Calculated properties

crystal	space group	functional	result
Mo2 O6 Sc1	P2_1, No. 4	hybrid DFT (HSE06)	phonon mean free path at 50% cumulative lattice thermal conductivity at room temperature (BTE, HSE06) 54.5 nm; Γ_4ph/Γ_total of heat-carrying modes (300 K, BTE, HSE06) 4.1 %; ΔκL/κL from natural to isotopically pure composition (HSE06, 300 K) 1.07 %
Mo1 Ni1 O6 Sr2	I4/m, No. 87	hybrid DFT (HSE06)	phonon mean free path at 50% cumulative lattice thermal conductivity at room temperature (BTE, HSE06) 2.3 nm; Γ_4ph/Γ_total of heat-carrying modes (300 K, BTE, HSE06) 19.4 %
In5SnSb3Te	P1	hybrid DFT (HSE06)	phonon mean free path at 50% cumulative lattice thermal conductivity at room temperature (BTE, HSE06) 151.9 nm; Γ_4ph/Γ_total of heat-carrying modes (300 K, BTE, HSE06) 14.9 %
Co3(C2O4)(SeO3)2	C2/m	hybrid DFT (HSE06)	phonon mean free path at 50% cumulative lattice thermal conductivity at room temperature (BTE, HSE06) 20.2 nm; Γ_4ph/Γ_total of heat-carrying modes (300 K, BTE, HSE06) 20.6 %